Calculated properties

With HISS, we obtain for V_O with added F near the a-Al<sub>2</sub>O<sub>3</sub>/a-SiO<sub>2</sub> interface (in the amorphous Al<sub>2</sub>O<sub>3</sub>, 5.2 Å away from interface 1) (remark: one site in one model; one charge is only metastable; the glass itself may hold the carrier; includes a wider rearrangement of the stack; the same calculation in HSE06 missed its lab check) a (+1/0) charge transition level above the VBM of amorphous Al<sub>2</sub>O<sub>3</sub> of 6.60 eV.

Calculations on an S vacancy near the interface between amorphous Al<sub>2</sub>O<sub>3</sub> and monolayer MoS<sub>2</sub>, Al<sub>2</sub>O<sub>3</sub> on top (1.5 Å from interface 1 on the monolayer MoS<sub>2</sub> side, 3-fold Mo-coordinated site) with HSE06+D3(BJ) (remark: one site in one model; a broken-symmetry spin state; this method missed its lab check) yield a (-1/-2) charge transition level above the VBM of amorphous Al<sub>2</sub>O<sub>3</sub> of 2.59 eV and a conduction band minimum of amorphous Al<sub>2</sub>O<sub>3</sub> minus the (-1/-2) charge transition level of 2.85 eV.

With HSE06, we obtain for a V_O defect in the vicinity of the interface between Al<sub>2</sub>O<sub>3</sub> and the As-terminated (001) surface of GaAs (a-Al<sub>2</sub>O<sub>3</sub>, 2.5 Å from interface 1 = upper As-terminated GaAs(001) surface in contact with Al<sub>2</sub>O<sub>3</sub>, 3×Al coordination) (remark: one site in one model; one charge is only metastable; a lower structure may be missing; this method missed its lab check) a (+2/0) charge transition level above the VBM of amorphous Al<sub>2</sub>O<sub>3</sub> of 3.44 eV and a conduction band minimum of amorphous Al<sub>2</sub>O<sub>3</sub> minus the (+2/0) charge transition level of 1.99 eV.

Calculations on interstitial H in the Al<sub>2</sub>O<sub>3</sub>/Si(001) interface region (0.1 Å into the Si from interface 1, the upper (001) face of Si against Al2O3, bonded to 1 O at charge +1, bonded to 1 Si at charge -1) with HSE06 (remark: one site in one model; this method missed its lab check) yield a (0/-1) charge transition level above the VBM of amorphous Al<sub>2</sub>O<sub>3</sub> of 2.82 eV and a conduction band minimum of amorphous Al<sub>2</sub>O<sub>3</sub> minus the (0/-1) charge transition level of 2.62 eV.